Calculations on TiZrCa2Ge2O10 (space group P-1) with r2SCAN meta-GGA yield an electronic dielectric constant of 3.94, an ionic dielectric constant of 17.1, a refractive index of 1.99, a linear birefringence of 0.140, a sub-bandgap reflectance of 0.109 and an α_e of 23.9 Å³ per formula unit.